Calculations on the point defect Tc<sub>Si</sub> in silicon (charge 0, spin 1/2, about D2d symmetry, nucleus: Si with 4 Si at 2.36 Å, 5.93 Å from the atom with the most spin, mean of 4 alike) with HSE06 hybrid DFT (remark: the isotropic part lacks core polarization) yield an isotropic ²⁹Si hyperfine parameter A<sub>iso</sub> of -1.08 MHz and a ²⁹Si dipolar hyperfine coupling T (A∥ = a<sub>iso</sub> + 2T) of -0.32 MHz.